First-principles data

We ran r2SCAN on La$_{4}$Au$_{3}$Pb (Pmm2, orthorhombic) (in the unit cell of La$_{4}$Au$_{3}$Ge) and found that its θ$_{D}$ from elastic constants is 138.3 K.

When MgTiBr$_{6}$ (R$\bar{3}$, rhombohedral) is calculated with HSE06, the θ$_{D}$ from elastic constants is 220.0 K.

When In$_{4}$AlAs$_{3}$Sb$_{2}$ (Imm2, orthorhombic) is calculated with PBEsol, the θ$_{D}$ from elastic constants is 232.2 K.

When NiAs-type PtSn (P63/mmc) is calculated with AM05, the θ$_{D}$ from elastic constants is 217.7 K.